r2SCAN gives a Hg substitutional on Sc in SrSc2O4 [Fd-3m, cubic] (1 out of 8) a net spin magnetisation per cell of 1 Bohr magnetons and a max. atomic spin moment ms of 0.207 Bohr magnetons.

PBEsol+SOC predicts that Mo substituting for Al in WAlO4 [C2/m] (1 in 8) (remark: doubtful: the run may have ended in a false, metastable or unconverged electronic or spin state) has a net spin magnetisation per cell of 0.225 Bohr magnetons, a max. atomic spin moment ms of 0.092 Bohr magnetons and a largest magnitude of the atomic orbital moment μL of 0.055 Bohr magnetons.

r2SCAN gives Se substituting for Cl in Rb2TiCl4Br2 [I4/mmm] (1 in 16) a net spin magnetisation per cell of 1 Bohr magnetons and a max. atomic spin moment ms of 0.533 Bohr magnetons.

r2SCANh gives a Bi substitutional on Te (site 1 of 2) in Ag2In2SeTe3 [C2, monoclinic] (1 out of 12) a net spin magnetisation per cell of 1 Bohr magnetons and a max. atomic spin moment ms of 0.329 Bohr magnetons.

r2SCAN predicts that a Fe substitutional on Zn (site 3 of 3) in ordered ZnS0.4Se0.6 [Cm, monoclinic] (1 out of 15) has a net spin magnetisation per cell of 4 Bohr magnetons and a max. atomic spin moment ms of 3.391 Bohr magnetons.

PBEsol gives N substituting for O (site 2 of 2) in a sheet of MoO2Cl2 (12.5% N) a net spin magnetisation per cell of 1 Bohr magnetons and a max. atomic spin moment ms of 0.321 Bohr magnetons.

r2SCAN+rVV10 predicts that a neutral Pb-on-S antisite defect (site 3 of 3) in Pb7S3SeTe3 [Cm, monoclinic] (42-atom host supercell) has a net spin magnetisation per cell of 2 Bohr magnetons and a max. atomic spin moment ms of 0.489 Bohr magnetons.

r2SCAN+D3(BJ) gives Te substituting for Br in Y2O2BrI [P4mm] (1 in 4) a net spin magnetisation per cell of 1 Bohr magnetons.

PBEsol gives Ga7CoN8 [P4/mmm, tetragonal] (large pair separation) (remark: doubtful) a net spin magnetisation per cell of 0.469 Bohr magnetons, a max. atomic spin moment ms of 0.219 Bohr magnetons and a pair interaction energy E_int (negative values indicate attraction) of 0.463 eV.

LDA predicts that a neutral P self-interstitial in K2P3 [Fmmm, orthorhombic] (30-atom host supercell) (remark: doubtful) has a net spin magnetisation per cell of 0.102 Bohr magnetons and a max. atomic spin moment ms of 0.026 Bohr magnetons.

MS-B86bl predicts that a Sn substitutional on Tl in Cu2TlInS4 [I-4, tetragonal] (1 out of 4) (remark: doubtful) has a net spin magnetisation per cell of 0.465 Bohr magnetons and a max. atomic spin moment ms of 0.079 Bohr magnetons.

r2SCAN+D3(BJ) predicts that an Au substitutional on Sn in alpha-PbO2-type SnO2 [Pbcn, orthorhombic] (1 out of 8) has a net spin magnetisation per cell of 1 Bohr magnetons and a max. atomic spin moment ms of 0.401 Bohr magnetons.

PBEsol gives Ga substituting for Zn (4-fold site) in Zn2TiO4 [Imma] (1 in 8) (remark: doubtful) a net spin magnetisation per cell of 0.238 Bohr magnetons and a max. atomic spin moment ms of 0.109 Bohr magnetons.

optB88-vdW gives a Sb substitutional on Te (site 1 of 3) in MgCd5Te6 [P-4m2, tetragonal] (1 out of 12) (remark: doubtful) a net spin magnetisation per cell of 0.332 Bohr magnetons and a max. atomic spin moment ms of 0.072 Bohr magnetons.

PBEsol predicts that a neutral F self-interstitial in NaSnGaF6 [P312, trigonal] (27-atom host supercell) has a net spin magnetisation per cell of 1 Bohr magnetons and a max. atomic spin moment ms of 0.215 Bohr magnetons.

PBEsol+SOC predicts that a Rh substitutional on Ta in rhombohedral double perovskite Ba2BiTaO6 (1 out of 4) has a net spin magnetisation per cell of 1.91 Bohr magnetons, a max. atomic spin moment ms of 0.983 Bohr magnetons and a largest magnitude of the atomic orbital moment μL of 0.149 Bohr magnetons.

PBEsol predicts that a Pt substitutional on Ni in PdCo2NiGe2 [P3m1, trigonal] (1 out of 6) (remark: doubtful) has a net spin magnetisation per cell of 2.829 Bohr magnetons.

SOGGA gives In substituting for Hg in Hg3AsS4Br [P63mc] (1 in 12) (remark: doubtful) a net spin magnetisation per cell of 0.109 Bohr magnetons and a max. atomic spin moment ms of 0.030 Bohr magnetons.

HSE06 predicts that Rh substituting for Fe in L12 FePd3 [Pm-3m] (1 in 8) (remark: doubtful) has a net spin magnetisation per cell of 33.07 Bohr magnetons.

r2SCAN gives a neutral Cl interstitial in K2NaSbCl6 [R3] (30-atom cell) a net spin magnetisation per cell of 1 Bohr magnetons and a max. atomic spin moment ms of 0.209 Bohr magnetons.

r2SCAN gives a neutral Mn-on-Li antisite defect in LiMnPO5 [P-1, triclinic] (32-atom host supercell) a net spin magnetisation per cell of 4 Bohr magnetons and a max. atomic spin moment ms of 4.147 Bohr magnetons.

r2SCAN gives an Al substitutional on Zn (site 2 of 2) in MgCdZnSe3 [P3m1, trigonal] (1 out of 6) (remark: doubtful: the moment doesn't fit the electron count, so bands are partly filled on this k-mesh) a net spin magnetisation per cell of 0.546 Bohr magnetons and a max. atomic spin moment ms of 0.036 Bohr magnetons.

LDA gives Zr substituting for Bi (site 1 of 3) in Sc2Bi3SbTe9 [Cm] (11.1% Zr) a net spin magnetisation per cell of 0.992 Bohr magnetons and a max. atomic spin moment ms of 0.476 Bohr magnetons.

PBEsol predicts that a Ga substitutional on Au in Ba4SrAu [P2_1/m, monoclinic] (1 out of 4) (remark: doubtful: the moment doesn't fit the electron count, so bands are partly filled on this k-mesh) has a net spin magnetisation per cell of 1.686 Bohr magnetons and a max. atomic spin moment ms of 0.074 Bohr magnetons.